First-principles data

compound & space group & theory & result \\
\hline
SnSi4Ge5 & I-4m2 & PET-OMAD-S (machine-learned potential) & polycrystalline shear modulus in the Voigt-Reuss-Hill approximation 36.92 GPa; polycrystalline Young's modulus (Hill) 94.01 GPa; stiffness matrix element C11 126.6 GPa; stiffness matrix element C12 30.81 GPa; stiffness matrix element C13 50.56 GPa; stiffness matrix element C33 104.6 GPa \\
orthorhombic KInH2O2 & Amm2 & rev-vdW-DF2 & atomic volume 15.2 Å3/atom \\
TiPd2NiSi4 & Pm & MACE-MPA-0 (machine-learned potential) & polycrystalline shear modulus in the Voigt-Reuss-Hill approximation 47.71 GPa; polycrystalline Young's modulus (Hill) 127.7 GPa \\
Ni13Hg6Tl3 & P-3m1 & GGA-PBE & atomic volume 15.4 Å3/atom \\